First-principles data

formula; symmetry; theory; remark; result
ordered Mg₂Sn₀.₇₅Si₀.₂₅; No. 221; DFT-r2SCAN; doubtful: the gap is so narrow that the bands may be inverted; hole mass (harmonic mean over directions) 0.191 m_e
TaNi2; I4/mmm; DFT-PBEsol; without LO-TO splitting; highest zone-center phonon frequency 257 cm-1